{"compound": "initially bare (101̄0) surface of AlN after replacing 2.2 N per nm² with 3 F each", "system": "removal of one surface atom as AlF3(g), surface unit cell of 0.93 nm²", "method": "RPBE//r²SCAN+rVV10", "remark": "not checked against measurements; an upper bound", "energy required for removal at the least strongly held site found, any ligands being taken from the surface [eV]": 6.21}
{"compound": "gaseous La(NH2)", "system": "name: amidolanthanum", "method": "CCSD(T)//ωB97X-D3(BJ)", "remark": "not checked against measurements; not a one-electron transition, so may not be a spectrum's first strong band", "vertical IP [eV]": 5.49}